| Crystal | Case | Functional | Mean bond length from Ta to the ligand's sulfuryl O [Å] | Average Ta–O distance to the hydroxo ligands [Å] | Mean Ta–O(water) bond distance [Å] | Number of H-bonds donated by the solute to the outer waters | no. of H-bonds accepted from outer H₂O |
|---|---|---|---|---|---|---|---|
| [Ta(SO₄)₂(OH)(H₂O)₃] in aqueous solution | dodecahedral, singlet, ligand bound by 4 sulfuryl O; ligand, in any protonation state: sulfate | B3LYP-D4/C-PCM with 12 explicit outer waters | 2.163 | 1.944 | 2.126 | 6 | 2 |